r2SCAN meta-GGA predicts that one extra Bi atom in N1 W1 in Pm-3m (having taken the site of one W, which it pushed off) has a Bi Bader charge of 1.11 e, a magnetic moment on the Bi atom of 0 μ_B, a relaxation volume of 19.0 Å3 and a nearest Bi–N separation of 2.21 Å. r2SCAN meta-GGA predicts that Bi migration by the vacancy mechanism in Ti3SiC2 in P63/mmc (on Si's site, paired with a vacancy of Si) has a bismuth Bader net charge in the minimum-energy state of -0.88 e, a magnetic moment of Bi in the lowest-energy state of 0 μ_B, a relaxation volume in the lowest-energy state of 10.3 Å3, a minimum Bi-Ti distance in the ground state of 2.71 Å and a minimum Bi-Si distance in the ground state of 3.10 Å. r2SCAN meta-GGA predicts that vacancy-assisted bismuth migration in C1 Nb1 in Fm-3m (on Nb's site, paired with a vacancy of Nb) has a bismuth Bader net charge in the minimum-energy state of 0.87 e, a magnetic moment of Bi in the lowest-energy state of 0 μ_B, a relaxation volume in the lowest-energy state of 4.3 Å3 and a minimum Bi-C distance in the ground state of 2.28 Å. r2SCAN meta-GGA predicts that Bi on Al's site in rhombohedral LaAlO3 (charge 0, atom: Bi with 6 O at 2.19 to 2.20 Å, part of the defect) has a ground-state q_Bader(Bi) of 1.90 e. r2SCAN meta-GGA gives cleavage through a sheet of Bi on Rh sites in the (111) plane of Rh in Fm-3m (4.0 Bi per nm² or 1 per 4 primitive cells of the plane, neutral cell, cut between atomic planes 2.19 Å apart, with Bi in the crystal before cleaving) a Bi Bader charge of 0.77 e, a nearest Bi–Rh separation of 2.687 Å and a sheet-normal dilatation of 0.22 Å. r2SCAN meta-GGA gives Bi interstitial in a-La2O3 (charge +2, mean over cells' lowest sites) (remark: a learned potential made the glass; an electronic state is unsure) a net Bader charge of Bi of 1.15 e and a total magnetisation of 1 μ_B. r2SCAN meta-GGA predicts that Bi interstitial in a-Ni50Zr50 (relaxed from the largest voids, mean over sites) (remark: a learned potential made the glass) has a Bader charge of Bi at its equilibrium site of -0.88 e, an atomic volume of Bi at its relaxed site from Bader analysis of 26.5 Å3, a m_Bi at the local minimum of 0 μ_B and a nearest-neighbour distance from Bi at its equilibrium position of 2.62 Å. r2SCAN meta-GGA gives Bi_Nb in a-NbN (mean over sites) (remark: a learned potential made the glass) a net Bader charge of Bi of 0.56 e, a Bi Bader volume of 20.2 Å3, a magnetic moment on Bi of 0 μ_B and a nearest-neighbour distance from Bi of 2.31 Å.